| Compound | Symmetry | Case | Method | Remark | Result |
|---|---|---|---|---|---|
| Ru(CH2CHCH2)2 + CH4 → RuH(CH2CHCH2)2(CH3) (gas phase, oxidative addition) | - | - | ωB97X-D3(BJ) | a species has a lower, rearranged form | 298 K reaction entropy at 1 bar -149.2 J/(mol K); zero-point energy difference (products minus reactants) 6.3 kJ mol⁻¹ |
| ordered Mg0.5Zn0.5Se | P-4m2 | Mg-site Pb, ordered alloy | DD-RSH-CAM | - | zero-phonon line for electron capture in charge state +1 2.07 eV; lattice relaxation energy for electron capture by the +1 charge state 0.44 eV; ⟨ħω⟩ (e⁻ capture, initial q = +1) 25 meV; lower bound on the electron–phonon coupling strength (Huang–Rhys S) for electron capture at defect charge +1 17.4; classical CC-diagram barrier to nonradiative electron trapping by a defect of charge +1 1.51 eV; PL peak position for radiative electron capture by the +1 charge state 1.63 eV |